First-principles data

Compound & System & Functional & Remark & Mass-weighted displacement ΔQ between the charge states (+4/+3) [amu^½ Å] & Largest displacement of an atom between the charge states (+4/+3) [Å] \\
\hline
monoclinic HfO2 & carbon interstitial defect (C_i), total magnetic moment 0 μB for q = +4 and 1 μB for q = +3, metastable configuration at q = +4 & DFT (r2SCAN) & one charge is never the lowest (negative U) & 3.23 & 0.40 \\